Computed values

RPBE//rev-vdW-DF2 run on dissociation of Al(CH3CH(CH3)O)(C2H5)2* into Al(C2H5)2* and CH3CH(CH3)O* on Al-terminated Al3Ti(110) (remark: only an estimate, as no saddle converged; a reactant or product has no intact minimum) finished: energy of the transition state relative to the gas-phase reactant = 0.18 eV
transition-state theory on r²SCAN+rVV10 run on amorphous SiOCN with 11% H (modelled as Si40O40N18C10H14), reaction Si-N + H2 → Si-H + H-N of one molecule with one Si-N bond, at one 1.71 Å bond picked as typical, with the attacked Si bonded to 1 O and 3 N, and the leaving N to 3 Si at angles of 117° and 135° to the bond (remark: not checked against measurements; the glass is a bond-switching model; the attacked bond doesn't fully break; a higher saddle may lie on the way; no tunnelling or back reaction) finished: log10 of the prefactor in s⁻¹ (including the zero-point term, 900 °C) = 12.5
PBE0-D3(BJ) run on gas-phase reaction Ta(NEt2)5 + H2S → Ta(NEt2)4(SH) + HNEt2 (remark: not checked against measurements) finished: reaction enthalpy at 298 K = -60.7 kJ/mol, reaction entropy at 298 K and 1 bar = 55 J/(mol K)
DD-PBE0 on HSE06 geometries run on ZnO, Zn-site Cr (Cr_Zn), charge +2, spin 1, about C3v symmetry, nucleus: Cr with 4 O at 1.78 to 1.79 Å, part of the defect and with the most spin (remark: transition-metal guests' couplings missed their lab check; the orbital term is left out, and may be large) finished: isotropic ⁵³Cr hyperfine coupling a = 23.0 MHz, axial ⁵³Cr hyperfine coupling b (A∥ = a + 2b) = -1.51 MHz